harmonic transition-state theory on RPBE//rev-vdW-DF2 run on reaction Hf(N(CH3)2)3(NH)* → Hf(N(CH3)2)3N* + H* on Hf/N-terminated HfN(100) finished: log10 of the forward rate constant in s⁻¹ (200 °C) = -3.6, log10 of the forward rate constant in s⁻¹ (300 °C) = -0.8, log10 of the forward rate constant in s⁻¹ (400 °C) = 1.2, log10 of the backward rate constant in s⁻¹ (300 °C, per site at unit coverages) = -1.2
harmonic transition-state theory on r²SCAN+rVV10//rev-vdW-DF2 run on NbF₅* dissociation into NbF₄* and F* on Si-terminated NbSi₂(101̄2) with 9.8 preadsorbed H atoms per nm², A = 1.53 nm² (remark: the same calculation in rev-vdW-DF2 missed its lab check on clean surfaces' barriers; it may split as it lands; the layer rearranges into a higher form than its reference, and a lower one may exist; may be too fast, as any rise to the separated fragments isn't counted) finished: log10 of the forward rate constant in s⁻¹ (200 °C) = 7.4, log10 of the forward rate constant in s⁻¹ (300 °C) = 8.1, log10 of the forward rate constant in s⁻¹ (400 °C) = 8.6
r²SCAN+rVV10 run on dimerized Ge(100) (2×1) with a monolayer of H, one on each dimer atom, surface Ge atom (bonded to 3 Ge, and to Si of the adsorbate; 0.1 Å above the adsorbate-free surface's top heavy atom) beside the adsorbed product of the step Ge-H* + SiH2(NEt2)2 → Ge-SiH2(NEt2)* + HNEt2, adsorption density 0.78 nm⁻² (remark: the product may have lower forms) finished: shortest bond length Ge-Ge = 2.46 Å, longest bond length Ge-Ge = 2.50 Å, bond length Ge-Si (to the adsorbate) = 2.40 Å
ωB97M-V//ωB97X-D3(BJ) run on an intermediate of the gas-phase ligand exchange B(CH2CH3)2(CH3) + Zn(C2H5)2 → B(CH2CH3)3 + Zn(C2H5)(CH3), singlet, with both the old and the new bonds (remark: not checked against measurements) finished: enthalpy at 298 K relative to the separated reactants = -0.1 kJ/mol